{"compound": "V2O5", "space_group": "C2/m", "system": "electrons", "method": "r2SCAN with spin–orbit coupling", "thermopower at 300 K for a doping level of 1e+18 cm⁻³ [μV K⁻¹]": -631, "thermopower at 300 K for a doping level of 1e+19 cm⁻³ [μV K⁻¹]": -433, "thermopower at 300 K for a doping level of 1e+20 cm⁻³ [μV K⁻¹]": -241, "thermopower at 300 K for a doping level of 1e+21 cm⁻³ [μV K⁻¹]": -90}
{"compound": "BaGa2SiSe6", "space_group": "P1", "method": "r2SCAN and r2SCAN+rVV10", "remark": "signs depend on the cell's orientation", "r33 (ionic) [pm/V]": -1.56, "r11 (ionic) [pm/V]": -0.60, "r22 (ionic) [pm/V]": -0.91, "r12 (ionic) [pm/V]": -0.67, "r43 (ionic) [pm/V]": 0.25, "r61 (ionic) [pm/V]": -0.46}